DFT results

bare monoclinic HfO2(-111), surface Hf atom (bonded to 6 O, and to N of the adsorbate; 1.0 Å below the adsorbate-free surface's top heavy atom; one of 3 alike) beside the adsorbed product of the step Hf(NEtMe)4 → Hf(NEtMe)3* + NEtMe*, coverage 0.76 per nm² | r2SCAN ΔSCF on r2SCAN+rVV10 geometries (remark: its lab check passed, but had no case like this; its calibration, in a metal, may not carry over; the product may have lower forms; less sure for a transition metal in a compound) | hafnium 4f7/2 ionisation energy referred to the adsorbate-free surface's vacuum level after calibration against a single measured line: 21.55 eV